Calculated properties

Sc7SbS5 (Cmcm) by DFT-r2SCAN → elastic constant C11 159 GPa, elastic constant C12 75.5 GPa, elastic constant C13 61.3 GPa, elastic constant C22 141 GPa, elastic constant C23 73.3 GPa, elastic constant C33 165 GPa
PtNiHf2 (P21/m) by DFT-r2SCAN → elastic constant C44 94.1 GPa, elastic constant C55 31.2 GPa, elastic constant C66 89.7 GPa, elastic constant C15 31.7 GPa, elastic constant C25 -7.0 GPa, elastic constant C35 -13.3 GPa